Calculated properties

We ran PBEsol on the band of the Si-O stretch of O bonded to Si and Zr (mixed with the Zr-O stretch of O bonded to Si and Zr; one mode per cell) at the reacting site after the step Zr-O-H* + HfCl4 → Zr-O-HfCl3* + HCl (earlier: ZrCl4 binds at O-H and loses Cl as HCl, then H2O replaces the grafted group's Cl with OH, releasing HCl (three times)) on hydroxylated (101) face of α-cristobalite SiO2 with 4.9 OH nm⁻² present as single silanols (1.6 nm² per periodic cell) (remark: not checked against measurements; the product may have lower forms; rough, from few k-points) and found that its per-cell infrared absorption intensity summed over x and y in the surface plane is 170 km/mol.